Simulation summary

LiAg2PS4 (I-42m, No. 121) was studied in DFT-PBEsol, where its C13 equals 47.54 GPa, its C33 equals 70.80 GPa, its C44 equals 21.66 GPa, its νH equals 0.372, its polycrystalline longitudinal sound velocity equals 4.271 km/s and its polycrystalline transverse sound velocity equals 1.931 km/s.
Within MS0, Zr4ZnC2Bi (P-6m2) (remark: doubtful: it includes the strain energy of another functional's geometry) is found to have a formation energy per atom of -0.6 eV per atom.
Rb5AgO2Te (P4/mmm, No. 123) (lattice parameters set to Cs5AgO2Te values) was studied in GW (G0W0 from HSE06), where its calculated VBM–CBM gap equals 2.6 eV.
Within DFT-r2SCAN, CaAg2Se4 (I41/a, No. 88) (4 GPa) is found to have a calculated VBM–CBM gap of 1.1 eV.
Within DFT-PBEsol, Sr5Cu (P4/mmm, No. 123) is found to have an average volume per atom of 42 A^3/atom.
SnC (P63mc, No. 186) (uniaxially strained by +1.6% along [11-20]) was studied in DFT (LDA), where its average volume per atom equals 16 A^3/atom.
Within r2SCAN+D3(BJ), C24H18N6 (P-1, No. 2) (1 GPa) is found to have a lowest q = 0 optical phonon frequency ν_opt (minus sign if imaginary) of 53.38 cm⁻¹.
Within DFT-r2SCAN, Ti2W2Co2NiPt (Cmmm, No. 65) (+0.5% (001) biaxial strain) is found to have a DOS within ~0.2 eV of EF of 0.887 states/eV per atom, an energy relative to the unstrained structure of 0.530 meV atom⁻¹ and a mean in-plane stress σ∥ (positive = tensile) of 1.314 GPa.
Within DFT-PBEsol, In5Sn2 (C2/m, No. 12) is found to have a formation energy per atom of 0.0 eV per atom.
Within DFT-r2SCAN, CuTaVO6 (P-1, No. 2) (P-1 configuration, 33% heteroatomic pairs) (remark: not the ground state) is found to have an average volume per atom of 12 A^3/atom.
Within DFT-r2SCAN, HfZrPt2Pd4 (P4/mmm, No. 123) (-1.6% (110) biaxial strain) is found to have a lattice parameter a of 5.627 Å, a unit cell dimension c of 3.973 Å, a volumetric mass density of 14.34 g cm⁻³, a ⟨dNN⟩ of 2.787 Å, a shortest Pt nearest-neighbour distance of 2.789 Å and a distance from Pt to its farthest first-shell neighbor of 2.834 Å.
Sr2Pt4AgSb3 (P-4m2, No. 115) (uniaxially strained by -1.5% along [001]) was studied in SCAN (remark: doubtful), where its DOS within ~0.2 eV of EF equals 0.351 states/eV per atom.